Calculated properties

At the r2SCAN+rVV10 level, rhombohedral iron antimonide (Fe2Sb3) [R-3c, No. 167] (biaxial ε∥ = +0.75%, (0001) plane) shows a density of states within about 0.2 eV of the Fermi level of 0.669 states/eV per atom, a spin polarisation near the Fermi level of -27.05 % and a largest spin moment on one atom of 2.486 μB.

At the optPBE-vdW level, cubic ZrFeCoGa intermetallic [F-43m, No. 216] shows a density of states within about 0.2 eV of the Fermi level of 0.227 states/eV per atom, a mean Fermi velocity of 2.294 10⁵ m/s, a shear modulus (Hill average) of 87.84 GPa, a Young's modulus (Hill average) of 224.8 GPa, an elastic constant C11 of 283.5 GPa and an elastic constant C12 of 112.8 GPa.

At the mBEEF level, monoclinic BiLaKCsS4 [P2/m, No. 10] (same cell size and shape as CsKLaBiSe4) shows a calculated band gap of 2.16 eV.

According to r2SCAN, Hf3Nb3Pt2 [Pmm2] (-1.5% uniaxial strain along [010]) has a longest distance from Nb to its first shell of neighbours of 3.239 Å and a mean transverse strain of 0.302 %.

According to rMS-RPBEl, tetragonal dysprosium platinum antimonide (DyPtSb) [I-4m2, No. 119] (+2% [001] uniaxial strain) has a density of states within about 0.4 eV of the Fermi level of 1.348 states/eV per atom and a largest spin moment on one atom of 4.643 μB.

At the HSE06+D3(BJ) level, SbPOCl8 [Pnma] shows a calculated band gap of 3.38 eV.

At the LC-ωPBE level, Li2HgSnS2Te2 [C2] (+1.8% shear strain between [010] and [001]) shows a calculated band gap of 6.37 eV.

According to r2SCAN, VTaO4 [P2/c] has a bulk modulus of 221 GPa.

According to r2SCAN, HfIr2Cu [P4/mmm] has a volume of 14.8 Å³ per atom.

At the GW (G₀W₀@r2SCAN) level, trigonal Ga2TeS [P-3m1, No. 164] (P-3m1 configuration, 0% heteroatomic pairs) shows a calculated band gap of 1.83 eV.

According to PBEsol, Ti2WPt3 [P3m1] (at 12 GPa) has a lattice constant a of 2.748 Å, a lattice constant c of 13.36 Å, a density of 16.43 g/cm³, a mean distance to the nearest neighbour of 2.668 Å, a shortest distance from Ti to its first shell of neighbours of 2.635 Å and a longest distance from Ti to its first shell of neighbours of 2.821 Å.

At the HSE06 level, tetragonal Lu4CGa2 [I4/mmm, No. 139] shows a bulk modulus of 72 GPa.

At the PET-MAD-S 1.6 (machine-learned potential) level, tetragonal barium iridium oxide (Ba2IrO4) [I4/mmm, No. 139] (biaxial ε∥ = +0.8%, (100) plane) shows a volume of 15.5 Å³ per atom.

At the r2SCAN level, orthorhombic Ag7Al intermetallic [Fmmm, No. 69] (+3% [010]/[100] shear strain) shows a density of states within about 0.2 eV of the Fermi level of 0.272 states/eV per atom, an energy relative to the unstrained cell of 2.355 meV/atom and a shear stress of 1.516 GPa.

According to PBEsol, orthorhombic Co3Pd4Ni intermetallic [Pmm2, No. 25] (-0.5% [010] uniaxial strain) has a lattice constant a of 2.656 Å, a lattice constant b of 4.209 Å, a lattice constant c of 9.068 Å, a density of 10.83 g/cm³, a mean distance to the nearest neighbour of 2.563 Å and a shortest distance from Pd to its first shell of neighbours of 2.556 Å.

At the EAM (force field) level, monoclinic Pt2Pd2Fe5 intermetallic [C2/m, No. 12] shows a volume of 12.7 Å³ per atom.

At the PBEsol level, cubic CrIr2Sn intermetallic [Fm-3m, No. 225] shows a net moment of 1.00 μB per atom.

At the MACE-MPA-0 (machine-learned potential) level, orthorhombic LiSb3O4Br2 [Amm2, No. 38] (biaxial ε∥ = -1%, (100) plane) shows an energy relative to the unstrained cell of 1.255 meV/atom and a mean in-plane stress, positive in tension of -1.126 GPa.

At the HSE06 level, cubic Ni2CuZn intermetallic [Fm-3m, No. 225] shows a volume of 11.4 Å³ per atom.

At the rev-vdW-DF2 level, monoclinic As4Se2S3 [C2/c, No. 15] (-3.6% [100] uniaxial strain) (remark: doubtful) shows an extinction coefficient at 589 nm of 1.677.

At the MACE-MPA-0 (machine-learned potential) level, orthorhombic indium tin selenide (In2SnSe) [Pmm2, No. 25] shows a volume of 33.7 Å³ per atom.

According to DD-r2SCANH, triclinic C10H6Se2 [P-1, No. 2] (same cell size and shape as C10H6S2) has a calculated band gap of 3.88 eV.

According to PBEsol, trigonal TiW2NbCo8 intermetallic [P3m1, No. 156] has a volume of 11.8 Å³ per atom.

According to PET-OMat-S (machine-learned potential), orthorhombic Cu4Sc2SiGeC2 [Amm2, No. 38] has a lowest optical phonon at the zone centre (negative if imaginary) of 64.10 cm⁻¹.